Calculated properties

PW91 run on HfFe6Si6 (space group P6/mmm) (remark: not the ground state) finished: density of states within about 0.4 eV of the Fermi level = 0.817 states/eV per atom, spin polarisation near the Fermi level = -37.65 %, largest spin moment on one atom = 1.317 μB